According to r2SCAN+U, Sr2Cu(PO4)2 (C2/m) has a main component V_zz of the EFG tensor at Sr of -5.02 ×10²¹ V/m², a quadrupole asymmetry parameter for strontium of 0.43, a Sr quadrupolar coupling constant C_Q (absolute value) of 37.0 MHz, a maximum strontium nuclear quadrupole resonance (NQR) frequency of 6.08 MHz, a main component V_zz of the EFG tensor at Cu of -8.74 ×10²¹ V/m² and a quadrupole asymmetry parameter for copper of 0.13.